[optB86b-vdW] cubic Fe2Ni (space group Fd-3m, No. 227): formation energy = 0.18 eV/atom
[SCAN+rVV10] tetragonal Ba2Cu2CoO2Se2 (space group I4/mmm, No. 139) (remark: doubtful: it includes the strain energy of another functional's geometry): formation energy = -1.51 eV/atom
[r²SCAN] orthorhombic Pt5IrGe2Si (space group Amm2, No. 38): formation energy = -0.39 eV/atom
[r²SCAN] HgZn4S3Te2 (space group Imm2): formation energy = -0.64 eV/atom
[r²SCAN] Hf2GaC (space group R-3m): formation energy = -0.85 eV/atom
[OFR2] orthorhombic LuTi2Al2Ga2 (space group Imm2, No. 44): formation energy = -0.49 eV/atom
[PBEsol] Fe2Pt (space group Fd-3m): formation energy = -0.09 eV/atom
[HSE06] orthorhombic Co4AlGa2Ge (space group Pmmm, No. 47) (remark: doubtful): formation energy = -0.21 eV/atom
[HSE06] V6RhGa (space group Pm-3): formation energy = -0.34 eV/atom
[r²SCAN] orthorhombic HgCu2SiS2Se2 (space group Fmm2, No. 42): formation energy = -0.42 eV/atom
[PBEsol] K2TaNbO6 (space group Imm2): formation energy = -2.67 eV/atom
[optB86b-vdW] monoclinic TaW2Ru (space group Pm, No. 6): formation energy = 0.01 eV/atom
[LDA] rhombohedral BaSrZnGe (space group R3m, No. 160): formation energy = -0.39 eV/atom
[rev-vdW-DF2] rhombohedral CaLaAsSe (space group R3m, No. 160) (remark: doubtful: it includes the strain energy of another functional's geometry): formation energy = -1.78 eV/atom
[TPSS] tetragonal Mg6LaZr (space group P4/mmm, No. 123): formation energy = 0.01 eV/atom
[LDA] rhombohedral Ag2ZrCl6 (space group R-3, No. 148) (remark: doubtful: it includes the strain energy of another functional's geometry): formation energy = -1.33 eV/atom
[TPSS] monoclinic Ba2Bi2O2Te3 (space group C2/m, No. 12) (remark: doubtful: it includes the strain energy of another functional's geometry): formation energy = -1.46 eV/atom
[PET-OMat-S (machine-learned potential)] Rb3AuCl2 (space group I4/mmm): formation energy = -1.47 eV/atom
[r2SCAN+rVV10] monoclinic VPb2I6 (space group C2/m, No. 12): formation energy = -1.02 eV/atom
[PBEsol] Sc2YAlN4 (space group P4mm): formation energy = -1.64 eV/atom
[r2SCAN+D3(BJ)] tetragonal Cd5ZnO6 (space group P-4m2, No. 115): formation energy = -1.13 eV/atom
[SOGGA] In4Ni4BiSb3 (space group P-43m): formation energy = -0.16 eV/atom
[SCAN+rVV10] PdSb2 (space group Pnnm): formation energy = -0.41 eV/atom
[PET-MAD-S 1.6 (machine-learned potential)] hexagonal ordered BaAgAs0.5Sb0.5 (space group P-6m2, No. 187): formation energy = -0.94 eV/atom